DFT results

We ran PET-OMat-S+D3(BJ) (machine-learned potential) on a V_Y^{×} center in LaYAl2O6 (space group R32, no. 155) (40-atom cell, chemical potentials of the pure elements) and found that its defect formation enthalpy ΔH_f is 12.24 eV.
We ran PET-OMAD-S (machine-learned potential) on a Se_Te^{×} center in Pt2S2SeTe (space group P3m1, no. 156) (24-atom cell, chemical potentials of the pure elements) (remark: doubtful: it includes the strain energy of another functional's geometry) and found that its defect formation enthalpy ΔH_f is -0.16 eV.
When a neutral La vacancy in LaB5C (space group P4mm) (56-atom cell, from the pure elements) is calculated with PET-MAD-S 1.6 (machine-learned potential), the defect formation enthalpy ΔH_f is 2.26 eV.
When a neutral F interstitial in SnGe2 (space group P3m1) (24-atom cell, Ge-rich) is calculated with r2SCAN, the defect formation enthalpy ΔH_f is -2.05 eV.
We ran PBE on a neutral S vacancy (next to 3 Mo) in WMoS4 (space group P-6m2) (under -3% of biaxial strain in the (0001) plane, 24-atom cell, from the pure elements) (remark: doubtful: it includes the strain energy of another functional's geometry) and found that its defect formation enthalpy ΔH_f is 2.23 eV.
We ran r2SCAN on a V_Nb^{×} center in C15 NbCr2 (space group Fd-3m, no. 227) (24-atom supercell, Cr-rich conditions) (remark: doubtful: it includes the strain energy of another functional's geometry) and found that its defect formation enthalpy ΔH_f is 4.86 eV.
When a V_O^{×} center (next to 2 Si) in GeSiN2O (space group Cm, no. 8) (30-atom cell, chemical potentials of the pure elements) is calculated with PBE, the defect formation enthalpy ΔH_f is 5.61 eV.
We ran revPBE on a V_Cu^{×} center in TiCu (space group P4/nmm, no. 129) (biaxially strained by -1.5% in the (001) plane, supercell of 32 atoms, copper-rich) (remark: doubtful: it includes the strain energy of another functional's geometry) and found that its defect formation enthalpy ΔH_f is 0.83 eV.